Computed values

formula, system, method, remark, "Gibbs energy of the eighth intermediate relative to the separated reactants (adduct, 25 °C) [kJ/mol]", "Gibbs energy of the ninth transition state relative to the separated reactants (Si-O breaks, 25 °C) [kJ/mol]", Gibbs energy of the product complex relative to the separated reactants (25 °C) [kJ/mol]
"Si-O hydrolysis in Si(NH2)2(OH)-OSiH3 (SiON cluster model, aqueous, H3PO4-assisted)", "associative attack at 1 molar etchant, with 3 more water molecules included explicitly", ωB97M-V/C-PCM//B3LYP-D4, this method missed its lab check, -12.3, 2.5, -46.1